DFT results

We ran HSE on CoN (P63mc) and found that its calculated E_g is 0.00 eV. We ran GLLB-SC on ordered Si0.5Sn0.5 (F-43m) (+0.75% isotropic strain within the (111) plane) and found that its calculated E_g is 0.73 eV. We ran LMBJ on m-hafnia (applied [010]–[001] shear of +1.5%) and found that its calculated E_g is 5.98 eV. Measurements on unstrained HfO2 (monoclinic, P21/c) find a band gap of 5.7 eV. When the zirconium niobium aluminum carbide Zr3NbAl2C2 (P3m1) is calculated with LDA, the N(E) within ~0.2 eV of E_F is 0.385 states/eV per atom.